Simulation summary

Nb2Ti2Se5Te3 (Pm) was studied in LDA, where its density of states within about 0.4 eV of the Fermi energy equals 0.692 states/eV per atom.
Within MACE-MPA-0 (machine-learned potential), Zr₃Ta₅C₈ (R-3m, no. 166) (uniaxial strain ∥ [0001]: +0.8%) is found to have a volume of 11.8 Å^3/atom.
Within PBEsol, KLaCrO₃ (C2, no. 5) ((001)-plane biaxial strain: +1.6%) is found to have a maximum local spin moment of 2.486 μB, a strain energy of 4.695 meV/atom and a mean in-plane normal stress in the tension-positive convention of 3.137 GPa.
KCr₃Mn₄O₁₂ (Im-3, no. 204) was studied in r²SCAN, where its magnetic moment per atom equals 1.15 μ_B/atom.
Within PBE, Si₂CGe (R3m, no. 160) (uniaxial strain ∥ [0001]: +1.5%) is found to have a computed band gap of 0.00 eV.
Within PET-OMAD-S (machine-learned potential), HfSn₃Se₈ (Pm-3m, no. 221) is found to have a ΔH_f of -0.29 eV per atom.
InPbS (R-3m) was studied in rev-vdW-DF2, where its density of states within about 0.2 eV of the Fermi energy equals 0.548 states/eV per atom.
La₂Ru₆InSi₃ (Pmm2, no. 25) was studied in PBE, where its density of states within about 0.4 eV of the Fermi energy equals 0.809 states/eV per atom.